At the PET-OMat-S (machine-learned potential) level, Mo10B4AsP (space group I422) shows a bulk modulus of 257 GPa.
According to r2SCAN+D3(BJ)-ATM, the (110) surface plane of monoclinic ZrO2 (space group P21/c) (t_film = 7.3 Å) has an electron affinity of 1.96 eV. When ZrO2 (phase not stated) is measured, the electron affinity is 2.4 eV.
According to r2SCAN+D3(BJ), a neutral Si-site vacancy (site 1 of 3) in Ta2TiSi3C6 (space group P3m1) (relative to the pure elements, supercell of 36 atoms) has a formation energy of 6.04 eV.
At the rVV10 level, a sheet of Sn4GeSe10 (space group C2/m) (1 layer) shows a cleavage energy of 0.39 J/m2.
At the DFT-PBEsol level, the (11-20) surface plane of MgSnO3 (space group R3c) (t_film = 7.9 Å) shows an ionization potential of 6.81 eV.
At the DFT-r2SCAN level, the (100) surface plane of MgGa2GeO6 (space group C2/c) (t_film = 8.3 Å) shows an electron affinity of 4.47 eV.
According to DFT-r2SCAN, Ge substituting for Ga in TiNbGaAl (space group Pmmm) (1 in 8) has a density of states within about 0.4 eV of the Fermi level of 0.510 states/eV per atom.
According to DFT-PBEsol, Ba3Sr2Ca (space group Pm) has a formation energy of 0.02 eV/atom.